DFT results

N on the Ga site in monoclinic ordered Sc₀.₁₂₅Ga₀.₈₇₅N (Cm) (crystallographic site 4b, atomic coordinates (0.34, 0.25, 0.17)) was studied in hybrid DFT (HSE06) (remark: further charges may be stable), where its 0–0 transition energy for hole capture starting from charge state 0 equals 1.84 eV, its reorganization energy for hole capture by the q = 0 defect equals 0.77 eV, its average phonon energy for hole capture in charge state 0 equals 47 meV, its classical hole capture barrier from the configuration coordinate diagram (initial charge 0) equals 0.37 eV, its luminescence peak if a centre of charge 0 captures a hole radiatively equals 1.07 eV and its emission linewidth at 300 K for hole capture by the 0 charge state equals 0.53 eV. Within r²SCAN+U+rVV10, monoclinic FePdBr₆ (C2/m) is found to have an exfoliation energy (E_exf) of 18.4 meV/Å², an E_exf of 88 meV atom⁻¹, a single-layer ionization energy (IE) of 6.31 eV and a single-layer electron affinity of 5.98 eV.